First-principles data

When bis(cyclopentadienyl)ruthenium adsorbed on a full inhibitor layer of aniline (bound by aniline → C6H6N* + ½ H2; 4.5 per nm²) on clean TiN (100) facet (supercell area of 1.78 nm²) is calculated with rev-vdW-DF2//r2SCAN+rVV10 (remark: not checked against measurements; its electronic state is in doubt), the molecular adsorption energy (negative if bound) is -0.48 eV.

We ran r2SCAN ΔSCF on HSE06 geometries on a Ga atom (bonded to 4 N at 1.95 to 1.97 Å; 4.9 Å from the defect's centre; 1.0 Å into the Al0.25Ga0.75N from the interface at the N face (000-1) of GaN) at interstitial H (charge -1; 0.3 Å into the Al0.25Ga0.75N from the interface at the N face (000-1) of GaN) in a stack of Al0.25Ga0.75N coherently grown on (0001)-oriented GaN (remark: atoms' shifts narrowly missed their lab check; one small model of the interface; the alloy is an ordered stand-in; includes this model's interface dipole) and found that its core-level Ga 2p binding-energy shift (relative to the mean line inside the GaN without the defect) is -0.27 eV.

When an Al vacancy (V(Al)) in θ-Al2O3 (C2/m, No. 12) (charge -1, spin 1, on the Al site with 4 O at a mean 1.77 Å, about C2h symmetry, nucleus: Al with 4 O at 1.73 to 1.80 Å, 3.2 Å from the atom with the most spin, mean of 2 alike) is calculated with DFT-HSE06 (remark: the isotropic part lacks core polarization), the isotropic ²⁷Al hyperfine coupling a is -0.22 MHz and the axial ²⁷Al hyperfine coupling b (A∥ = a + 2b) is 0.29 MHz.

When a Zn atom (bonded to 4 O; 2.56 Å from the defect) at interstitial H (charge +1; as a hydroxyl; nearest metals Zn at 2.5 Å, Zn at 2.5 Å, Zn at 2.6 Å, Zn at 2.6 Å and Zn at 2.6 Å) in In-Zn-O in the amorphous phase (In:Zn at. ratio 1:3) is calculated with DFT-r2SCAN (remark: such values missed their lab check; a learned potential made the glass; includes a lasting rearrangement of the glass; the sign means little, as η is near 1), the quadrupole coupling C_Q of ⁶⁷Zn is -10.7 MHz and the field-gradient asymmetry η is 0.99.

When a free-standing (-111) film of 6 cation layers cut from monoclinic (P21/c) Hf0.5Zr0.5O2 (Hf and Zr in alternate planes, bare, doped with 2 La for Hf and 1 O vacancy per 44 Å² cell, dopants in the outermost cation layer) is calculated with r2SCAN on r2SCAN+rVV10 geometries (remark: not checked against measurements), the solution energy (taking up hexagonal La2O3 and giving off monoclinic HfO2) is -0.487 eV per La and the change on doping in the vacuum-level step (face near the dopants minus far face) is -1.59 eV.

When the formation of PtH(SiHCl2)Cl2(CO)2 from PtCl2(CO)2 and SiH2Cl2 by gas-phase oxidative addition is calculated with transition-state theory with Eckart tunneling on r2SCAN-D4//ωB97X-D3(BJ) (remark: the same calculation in ωB97M-V missed its lab check on rates; may be far slower at low pressure), the log10 of the rate constant in cm³ molecule⁻¹ s⁻¹ (100 °C, high-pressure limit) is -29.3, the log10 of the rate constant in cm³ molecule⁻¹ s⁻¹ (200 °C, high-pressure limit) is -26.2, the log10 of the rate constant in cm³ molecule⁻¹ s⁻¹ (300 °C, high-pressure limit) is -24.2 and the log10 of the rate constant in cm³ molecule⁻¹ s⁻¹ (400 °C, high-pressure limit) is -22.7.

When In single atom + V_S(top) + V_S(bottom), same column, in free-standing 1H-MoS2 monolayer is calculated with rev-vdW-DF2 on r2SCAN+rVV10 geometries (remark: not checked against measurements), the barrier to pass through the sheet from where it lands is 4.47 eV.

When the gas-phase dissociation MeCp → C5H4 (SMILES [C]1C=CC=C1) + CH3 (parent molecule: methylcyclopentadienyl radical) is calculated with B2GP-PLYP-D3(BJ)//ωB97X-D3(BJ) (remark: not checked against measurements), the bond dissociation energy at 0 K is 4.46 eV.

We ran ωB97M-V/SMD//B3LYP-D4 on the first transition state in the aqueous cleavage of the W-O bond of WO2(OH)-OWO2OH (a cluster model of WO3) by HCl (3 further explicit waters, etchant at 1 mol/L, its parts already together, a path on which the metal first binds the new group; at this point: W-Cl forms) and found that its W-O Wiberg bond order (bond to the leaving group) is 0.87, its intrinsic atomic orbital charge on the central W is 2.10 e, its intrinsic atomic orbital charge on the leaving O is -0.80 e and its W-Cl Wiberg bond order (forming bond) is 0.09.

When the asymmetric 48.6° grain boundary (2 -5 0)/(-14 -1 8) (Σ87) in fcc Cu is calculated with r2SCAN + Landauer transport (remark: this method missed its lab check), the specific resistance is 0.212 fΩ m², the mean electron reflection probability (incident from the (2 -5 0) grain) is 19.2 %, the mean electron reflection probability (incident from the (-14 -1 8) grain) is 20.0 % and the Landauer conductance per area is 0.9266 ×10¹⁵ S/m².

We ran ωB97M-V//ωB97X-D3(BJ) on the dissociative attachment process e + TaOCl3 → Cl + TaOCl2⁻ in the gas phase (remark: not checked against measurements) and found that its thermochemical threshold energy at 0 K is 2.88 eV.

When anion-substituted wurtzite AlN with 2.08 C and 2.08 O atoms per 100 anion sites (fully relaxed Al48CN46O supercell) is calculated with DFT-PBEsol, the static permittivity perpendicular to c (at fixed strain) is 8.26 and the static permittivity along c (at fixed strain) is 10.42.